Simulation summary

Q: What does MACE-MPA-0 (machine-learned potential) give for ZrRhNiZn [F-43m]?
A: The formation energy from the elements is -0.54 eV per atom.

Task: estimate the WC result for Zn4Se3Te [Pmm2] (remark: doubtful: it includes the strain energy of another functional's geometry).
Answer: formation energy from the elements -0.59 eV per atom

Q: What does rVV10 give for CsLiCdO2 [C2/m] (remark: doubtful: it includes the strain energy of another functional's geometry)?
A: The formation energy from the elements is -1.49 eV per atom.

Task: estimate the r2SCAN result for PbCd3Se2S2 [C2].
Answer: formation energy from the elements -0.69 eV per atom